formula, space group, case, theory, remark, result
CrFeO3, "R-3, No. 148", "neutral Vac_Cr, 40-atom supercell", PBE, -, average outward displacement of the defect's nearest neighbors 0.187 Å; largest displacement magnitude among host-lattice atoms 0.258 Å
silicon carbide, "C2/m, No. 12", "neutral Vac_Si (4-fold site), 48-atom supercell", r2SCAN, doubtful: a label or description may not fit the structure that was computed, average outward displacement of the defect's nearest neighbors 0.214 Å
L10 PtZn, "P4/mmm, No. 123", -, revPBE, -, calculated bandgap 0.00 eV
KLi4NbO5, "P-1, No. 2", "W_Nb, substituted fraction x = 1/4", PBEsol, -, a-axis lattice constant 5.756 Å; length of lattice vector b 5.872 Å; cell parameter along the c axis 8.155 Å; average bond length at the dopant site (5 nearest neighbors) 1.960 Å; change in average atomic volume -0.282 %
GeHfO8SiSn, "P-1, No. 2", -, PBE, -, "energy of mixing ΔE_mix (reference states: Sn2GeSiO8 and Hf2GeSiO8, both in space group C2/m) 8.185 meV/atom; harmonic mean of the directional hole effective masses 1.607 m_e"
Ag3CuO2, "R-3m, No. 166", -, LDA, -, formation enthalpy -0.25 eV atom⁻¹
GaIn2N3, "P3m1, No. 156", "neutral Vac_Ga (site 1 of 2), 36-atom supercell", r2SCAN, -, calculated energy of the lowest unoccupied state relative to the highest occupied state 0.046 eV
tin carbide(001) surface, "Pnnm, No. 58", 3.5 Å slab, PBEsol, -, E_vac − E_CBM 4.14 eV